{"formula": "AlAgSiTe4", "sg": "#82", "xc": "r2SCAN", "ΔE_f [eV per atom]": -0.3}
{"formula": "CsRbAu2Cl2F4", "sg": "Cm", "xc": "PBEsol+D3(BJ)", "ΔE_f [eV per atom]": -1.5}
{"formula": "InCuMg", "sg": "#216", "xc": "optPBE-vdW", "ΔE_f [eV per atom]": -0.1}
{"formula": "MgBa4Te5", "sg": "#139", "xc": "PBEsol", "ΔE_f [eV per atom]": -1.5}